Calculated properties

| formula | symmetry | system | experiment | method | remark | result |
|---|---|---|---|---|---|---|
| m-HfO₂(1̄11) fluorinated to 18.3 F per nm² | - | reaction Hf(hfac)* + F* + Hhfac(g) → Hf(hfac)2* + HF(g) at a top Hf atom (originally bonded to already come out onto the surface, 6.3 Å from its site, and has 6 F), after surface restructuring, in a cell of 1.31 nm² | - | rev-vdW-DF2//r2SCAN+rVV10 | not checked against measurements; crowded by its periodic images; the surface has many rebuilt forms, and lower ones may exist; the surface is metastable, as it has a lower form | ligand uptake energy (negative = exothermic) -0.82 eV |
| amorphous InGaZnO₄ with a low mass density of 4.75 g cm⁻³ | - | O atom (bonded to 2 In and 1 Zn; 3.38 Å from the defect) at an O vacancy holding two H (charge +2; as one H on metal and a hydroxyl; the missing O was bonded to 2 In and 1 Ga; nearest metals Ga at 1.7 Å, In at 2.0 Å, In at 2.4 Å, Ga at 3.3 Å and Zn at 3.8 Å) | - | LAK on r2SCAN geometries | such values missed their lab check; a learned potential made the glass | ¹⁷O QCC (C_Q) 3.76 MHz |
| Mg3Cd | P63/mmc | r2SCAN structure | - | r2SCAN+SOC + Boltzmann transport with a constant mean free path | the same calculation in r2SCAN missed its lab check | ordinary RH (B ∥ a, B → 0, 295 K) 1.86 ×10⁻¹⁰ m³/C; RH (ordinary, B → 0, B ∥ c, T = 295 K, negative if electron-like) 2.45 ×10⁻¹⁰ m³/C; ordinary RH at 295 K (low-field limit, directional average, negative if electron-like) 2.06 ×10⁻¹⁰ m³/C |
| diamond cubic elemental silicon | No. 227 | Te at a substitutional site, minimum-energy configuration at every charge state | Si (Fd-3m): defect level below the conduction band = 198.8 meV (for Te, donor, optical ionisation energy) | r²SCAN | - | donor level (0/+) above Ev 0.68 eV; linear pressure coefficient of ε(+1/0) − E_VBM -12 meV/GPa; linear pressure coefficient of E_CBM − ε(+1/0) -6 meV/GPa |
| molybdenum | No. 229 | substitutional In (Mo site) at the mixed-character 1/2⟨111⟩ dislocation with 71° between line and Burgers vector, slip vector 1/2⟨111⟩ on (110), line sense along ⟨111⟩, one defect per 8.1 Å of dislocation length | - | r2SCAN on PBEsol geometries | this method missed its lab check in other metals | binding energy to the dislocation (positive = attractive) 0.90 eV |
| amorphous Si₃N₄ with 4.3 NH₂ and 4.3 NH per 100 Å² of surface | - | reaction Mo(CO)6 → Mo(CO)5* + CO at a full inhibitor layer of butylamine (bound by BuNH2 → C4H11N*; 1.7 per nm²), 1.16 nm² supercell, gas pressure 10 Pa | - | transition-state theory on optB88-vdW//r2SCAN+rVV10 | not checked against measurements; its edge-sharing tetrahedra may be unusually reactive; one patch of a glass that a learned potential made; the reference layer relaxed to a lower form; the slab has a lower form; with estimated vibrations | Arrhenius Ea of the reaction from the adsorbed state at 250 °C 1.02 eV; log10 of the surface reaction rate constant relative to the adsorbed state, k in s⁻¹, T = 250 °C 2.7; base-10 logarithm of the reverse rate coefficient in s⁻¹ at 250 °C 5.3; Arrhenius-form activation energy for release of the gaseous product from the surface at 250 °C 0.23 eV; base-10 logarithm of the product desorption rate constant in s⁻¹ at 250 °C 12.2; decadic logarithm of the reaction probability per incident molecule at 250 °C -7.3 |
| solid Al2(C8H15N2)2(Et)4 (C8H15N2 has SMILES CCC(C)N=C1CCC[N-]1) | - | molecular crystal, space group P21/c, 2 formula units per primitive cell | - | rev-vdW-DF2 | - | mass density 1.136 g/cm³; lattice parameter along the unique axis 19.321 angstrom |
| regular Al-O bond near the interface of Al2O3 on Ga-terminated GaAs(001) | - | 1.2 Å into the amorphous Al2O3 from interface 1, the upper cation-terminated (001) face of GaAs against Al2O3, total charge 0, reaction: Al-O + HF → Al-F + H-O | - | RPBE + transition-state theory with a kT/h prefactor | one path at one site in one model; the bonds that change differ from those named; may include a change elsewhere in the stack; not checked against measurements | decadic logarithm of the ZPVE-corrected rate constant of the reverse reaction in s⁻¹ at 125 °C -4.3; decadic logarithm of the ZPVE-corrected rate constant of the reverse reaction in s⁻¹ at 400 °C 3.0 |